Simulation summary

compound	symmetry	case	functional	result
hexagonal CoTiSi	P6̄2m	-	SCAN+rVV10	electronic density of states near the Fermi level (within about 0.2 eV) 0.633 states/eV per atom
monoclinic Sn₄Cu₂Ni	C2/m	+2% uniaxial strain along [001]	DFT (PBEsol)	electronic density of states near the Fermi level (within about 0.2 eV) 0.369 states/eV per atom; strain energy per atom 2.325 meV/atom; uniaxial stress σ (positive in tension) 1.836 GPa
orthorhombic TaHf₃N₄	Pmm2	+2.25% uniaxial strain along [100], other dimensions held	DFT (PBEsol)	electronic density of states near the Fermi level (within about 0.2 eV) 0.309 states/eV per atom; strain energy per atom 9.641 meV/atom; uniaxial stress σ (positive in tension) 12.00 GPa
tetragonal Au₂AgY	I4/mmm	-	DFT (r2SCAN)	electronic density of states near the Fermi level (within about 0.2 eV) 0.475 states/eV per atom; Fermi-surface average of vF 7.604 10⁵ m/s; Drude ħω_p (rms average over x, y and z) 6.394 eV; ab-plane unscreened plasma frequency 6.388 eV; Drude plasma frequency for light polarized along c 6.407 eV; mean ρ0 × λ over crystal directions 10.21 10⁻¹⁶ Ω m²